Computed values

Crystal, Symmetry, System, Functional, Remark, Result
InCdSc6, P-6m2, "Zn substitutional on In (Zn_In), on 1 of 6 sublattice sites", GGA-PBEsol, doubtful, DOS within ~0.4 eV of EF 1.349 states/eV per atom
C15 Mo2Zr, Fd-3m, "Hf substitutional on Zr (Hf_Zr), with 25% hafnium", GGA-PBE, -, DOS within ~0.4 eV of EF 0.634 states/eV per atom
Mo6PtAl, Pm-3, "neutral Pt vacancy, 32-atom cell", GGA-PBE, -, DOS within ~0.4 eV of EF 0.751 states/eV per atom
Co5Ni3Ge5Si3, Pm, -, GGA-PBE, -, DOS within ~0.4 eV of EF 0.465 states/eV per atom
Ti8C5, R-3m, "O substitutional on C (O_C) (site 3 of 3), on 1 of 10 sublattice sites", r²SCAN, -, DOS within ~0.4 eV of EF 0.454 states/eV per atom
YB2C2, P4/mbm, "neutral B vacancy, 40-atom cell", rev-vdW-DF2, -, DOS within ~0.4 eV of EF 0.151 states/eV per atom
LiHg3, P63/mmc, "Ag substituting for Li, 1 in 6", GGA-PBEsol, -, DOS within ~0.4 eV of EF 0.251 states/eV per atom
Nb3B2, P4/mbm, "Cr substituting for Nb (6-fold site), 1 in 18", GGA-PBE, -, DOS within ~0.4 eV of EF 0.331 states/eV per atom
Janus PtSSe, P3m1, -, optB88-vdW, doubtful, DOS within ~0.4 eV of EF 0.186 states/eV per atom
TaTiGe2Si2, F222, -, WC+SOC, -, DOS within ~0.4 eV of EF 0.311 states/eV per atom
SnO (tin monoxide), -, "In substitutional on Sn (In_Sn) in a sheet, with 5.56% indium", GGA-PBEsol, "doubtful: the average over energy may be far from the value at the Fermi level itself, and can even change the other way", DOS within ~0.4 eV of EF 0.085 states/eV per atom
L21 SnFeRu2, -, "neutral antisite Sn on the Ru sublattice (Sn_Ru), supercell size: 32 atoms", GGA-PBEsol, -, DOS within ~0.4 eV of EF 0.693 states/eV per atom; spin polarisation of the electronic states near the Fermi level -3.28 %; M_tot per cell 33.41 μB; max. atomic spin moment ms 3.057 μB
Ta2SiGe, Pmm2, -, r²SCAN+SOC, -, DOS within ~0.4 eV of EF 0.346 states/eV per atom
GeSi2C2Sn, P3m1, -, r²SCAN, -, DOS within ~0.4 eV of EF 0.097 states/eV per atom
hcp hafnium, -, -, GGA-PBE, -, DOS within ~0.4 eV of EF 0.877 states/eV per atom
NbTiSiGe, Cm, -, GGA-PBEsol, -, DOS within ~0.4 eV of EF 0.503 states/eV per atom
TiTaB4, P6/mmm, -, WC, -, DOS within ~0.4 eV of EF 0.244 states/eV per atom
TaMoS4, P-6m2, "Cl substituting for S (next to 3 Ta), under -1% of biaxial strain in the (0001) plane, 25% Cl", LDA, "doubtful: the average over energy may be far from the value at the Fermi level itself, and can even change the other way", DOS within ~0.4 eV of EF 0.059 states/eV per atom
TiZrGe2Si2, C2, "Al substitutional on Si (Al_Si) (10-fold site), with 25% aluminum", LDA, -, DOS within ~0.4 eV of EF 0.439 states/eV per atom
GaAl11Mo3Ti3, Cm, intermediate defect pair, GGA-PBEsol, "doubtful: the cells may differ in a second way, such as a distortion that only some of them made, so their differences needn't come from the stated change", DOS within ~0.4 eV of EF 0.604 states/eV per atom
TaGe2 (tantalum digermanide), P3212, -, r²SCAN, -, DOS within ~0.4 eV of EF 0.300 states/eV per atom
Zr2TiPdSi4, Pm, "Ga substituting for Si (site 2 of 4), 6.25% Ga", r²SCAN, -, DOS within ~0.4 eV of EF 0.509 states/eV per atom
SnSi2Ge3, P3m1, "Sb substitutional on Ge (Sb_Ge) (next to 4 Si), on 1 of 12 sublattice sites", GGA-PBE, -, DOS within ~0.4 eV of EF 0.164 states/eV per atom
Ga2In2K, I4/mmm, "neutral antisite Ga on the In sublattice (Ga_In), supercell size: 25 atoms", GGA-PBE, -, DOS within ~0.4 eV of EF 0.324 states/eV per atom
TaV2, I41/amd, "Hf substituting for V, under -1.5% of biaxial strain in the (001) plane, 25% Hf", GGA-PBEsol, "doubtful: the average over energy may be far from the value at the Fermi level itself, and can even change the other way", DOS within ~0.4 eV of EF 1.137 states/eV per atom
Sn4NiCo, P4/mmm, "Ag substitutional on Ni (Ag_Ni), on 1 of 4 sublattice sites", LDA, -, DOS within ~0.4 eV of EF 0.460 states/eV per atom
TiLuN2, P4/mmm, -, GGA-PBE, -, DOS within ~0.4 eV of EF 0.306 states/eV per atom
Pt2SSe3, Pm, "In substitutional on Pt (In_Pt) (next to 2 S and 4 Se), with 25% indium", vdW-DF2, doubtful: it relaxed to a cell whose proportions differ from the given one's by over 8%, DOS within ~0.4 eV of EF 0.356 states/eV per atom
γ-brass Cd8Au5, -, "Ag substitutional on Au (Ag_Au) (13-fold site), on 1 of 10 sublattice sites", r²SCAN, doubtful, DOS within ~0.4 eV of EF 0.206 states/eV per atom
B2 cobalt aluminide, -, -, LDA, -, DOS within ~0.4 eV of EF 0.482 states/eV per atom
RuVN, I-4m2, -, GGA-PBE, -, DOS within ~0.4 eV of EF 0.841 states/eV per atom
211 MAX phase AlNb2C, -, -, r²SCAN, -, DOS within ~0.4 eV of EF 0.355 states/eV per atom